NbW2MoS8 (space group P3m1), pressure: 1 GPa by rVV10 (remark: doubtful) → electronic DOS in a window of about ±0.4 eV centered on the Fermi energy 0.188 states/eV per atom